Computed values

PBEsol predicts that a (110)-oriented surface of Pd8Au2Te (palladium gold telluride) in C2/m (11.6 Å thick film) has a density of states within about 0.2 eV of the Fermi level of 0.936 states/eV per atom.

r2SCAN predicts that a (11-20)-oriented surface of SnGe8C in R3m (7.9 Å thick film) has an electron affinity of 4.61 eV.

r²SCAN+rVV10 predicts that a Ge-for-Si substitution (5-fold site) in ordered LaPt2Sn0.5Si1.5 in C222 (1 in every 9 substituted) has a density of states within about 0.4 eV of the Fermi level of 0.463 states/eV per atom.

HSE06 predicts that a (0001)-oriented surface of Mg-Pd-Al compound Mg2PdAl in P6_3/mmc (8.6 Å thick film) has a density of states within about 0.2 eV of the Fermi level of 0.274 states/eV per atom.

HISS predicts that a (100)-oriented surface of Y-Pd-Zn compound YPd2Zn4 in P4_2/mnm (7.3 Å thick film) (remark: doubtful) has a density of states within about 0.2 eV of the Fermi level of 0.460 states/eV per atom.

r2SCAN gives S substituting for F in LiF2H in R-3m (1 in 16) a substitution energy of 6.75 eV.

HSE06 gives the Pd-Ni-Zn compound Pd3NiZn2 in Cmmm a net magnetic moment of 0.18 μB/atom.

MACE-MPA-0 (machine-learned potential) gives TaTi2SiC4 in P3m1 a volume of 12.7 Å³/atom.

r2SCAN gives ordered In0.25Ga0.75Te0.5S0.5 in Pm a calculated band gap of 0.58 eV.

PBEsol gives a Fe-for-Pt substitution in Ta-Pt compound TaPt in Pmma (1 in every 16 substituted) a density of states within about 0.4 eV of the Fermi level of 0.769 states/eV per atom.

PBEsol gives the U-Pd-Sn compound UPdSn in P6_3/mmc a calculated band gap of 0.00 eV. Experiment gives it a band gap of 0 eV (CaIn2 type, a metal, no gap).

LDA predicts that the (110) surface of FeCoPt in I4mm (9.5 Å film) (remark: doubtful: it includes the strain energy of another functional's geometry) has a surface energy of 2.69 J/m2.

TM gives a neutral missing Mo atom in Sc3MoN4 (scandium molybdenum nitride) in P2/c (32 atoms per supercell) a density of states within about 0.4 eV of the Fermi level of 0.204 states/eV per atom.

PBEsol gives S substituting for Se (next to 3 Li, 2 Mn and 1 Sc) in Li2ScMnSe4 in P2/m (1 in 16) a lattice constant a of 6.415 Å, a lattice constant b of 3.733 Å, a lattice constant c of 6.617 Å, a mean distance from the doped site to its 6 nearest neighbours of 2.559 Å and a change in volume per atom of -0.801 %.

LDA gives the Hf-Nb-Au compound HfNbAu in P4/nmm (remark: doubtful: it includes the strain energy of another functional's geometry) a formation energy of -0.38 eV/atom.

HISS gives a (010)-oriented surface of Sc-Au-Ga compound Sc6Au5Ga in Cmmm (7.1 Å thick film) a work function of 3.78 eV.

r²SCAN+rVV10 predicts that a neutral I-on-Pb antisite (site 2 of 3) in Pb3TeO4I2 in C2 (30-atom cell, from the pure elements) has a formation energy of 3.93 eV.

r2SCAN predicts that MgGeSbAs in I2_12_12_1 has a formation energy of -0.22 eV/atom.

GAM predicts that a (110)-oriented surface of Ta-W-Al compound Ta5W4Al in P4/mmm (9.2 Å thick film) (remark: doubtful) has a density of states within about 0.2 eV of the Fermi level of 0.775 states/eV per atom.

r²SCAN+rVV10 predicts that SiBiTe3 in P-31m has a density of 6.083 g/cm³, a mean distance to the nearest neighbour of 2.611 Å, a lattice constant a of 7.301 Å, a lattice constant c of 7.331 Å and a mean distance from Si to its 4 nearest neighbours of 2.472 Å.

BLYP predicts that a neutral missing Ni atom (site 1 of 3) in Co-Ni-Cu-Al compound CoNi3Cu2Al6 in Amm2 (24 atoms per supercell) has a density of states within about 0.4 eV of the Fermi level of 0.386 states/eV per atom.

r2SCAN predicts that a (010)-oriented surface of Zr3TiVN5 (zirconium titanium vanadium nitride) in Imm2 (6.7 Å thick film) (remark: not the ground state) has a mean distance to the nearest neighbour of 2.167 Å, a distance between the film's outermost nuclei of 4.607 Å and a shortest distance between two atoms of 2.052 Å.

r2SCAN predicts that a (100)-oriented surface of CaCo2P2 (calcium cobalt phosphide) in P4/nmm (3.8 Å thick film) (remark: doubtful) has a work function of 3.46 eV.

r2SCAN predicts that the Fe-Pd-Ni compound Fe2Pd3Ni7 in Cmmm has a net magnetic moment of 1.07 μB/atom.

PBEsol gives a (11-20)-oriented surface of CsClF6 in R-3 (15.8 Å thick film) a calculated smallest direct gap of 3.336 eV.

HSE06+D3(BJ) predicts that a Br-for-S substitution (next to 3 Mo) in NbMo3S4Se4 in Pmm2 (1 in every 16 substituted) has a density of states within about 0.4 eV of the Fermi level of 0.198 states/eV per atom.

HSEsol gives a (111)-oriented surface of Ra-Sn compound Ra2Sn in Fm-3m (4.9 Å thick film) an ionization energy of 2.37 eV.

r2SCAN gives a Fe-for-Al substitution (site 4 of 4) in In2Al4N3P3 in P3m1 (1 in every 12 substituted) a lattice constant a of 3.615 Å, a lattice constant c of 17.87 Å, a mean distance from the doped site to its 4 nearest neighbours of 2.279 Å and a change in volume per atom of -0.452 %.

LDA predicts that a (10-11)-oriented surface of Nb-Mo compound Nb2Mo3 in R-3m (11.2 Å thick film) (remark: doubtful: it includes the strain energy of another functional's geometry) has a surface energy of 3.41 J/m2.

PBEsol gives the (001) surface of CaPdIn2 in Cmcm (7.7 Å film) a surface energy of 1.14 J/m2.

vdW-DF2 gives a (110) film of LiCaCoH6 (about 9 Å thick, with F for the outermost H) a calculated smallest direct gap of 2.047 eV.

HSE06 predicts that an isolated sheet of zirconium diiodide (ZrI2) has an ionization energy of 4.34 eV.